Calculated properties

crystal  symmetry  case  theory  remark  highest zone-center phonon frequency [cm⁻¹]
tin zinc sulfide (SnZnS$_2$)  R$\bar{3}$m, no. 166  -  N12  without LO-TO splitting  251
β-Y2Si2O7  C2/m  +0.75% biaxial strain in the (100) plane  PBEsol  without LO-TO splitting  1059
SrGeSO$_6$  P312, no. 149  -  r²SCAN  without LO-TO splitting  804
calcium indium copper phosphide (Ca$_2$InCuP$_2$)  P$\bar{6}$m2, no. 187  using the Ca$_2$AuCuP$_2$ cell parameters  r²SCAN  without LO-TO splitting  386
intermetallic NbPtZn  P$\bar{6}$m2, no. 187  -  GAM  without LO-TO splitting  246
intermetallic Ti$_2$Mo  I4/mmm, no. 139  -  PBEsol  without LO-TO splitting  276
LuAlO3  Imma  -  PBEsol  without LO-TO splitting  757
Al$_3$NPAs  Imm2, no. 44  -  PET-OMat-S (machine-learned potential)  without LO-TO splitting  503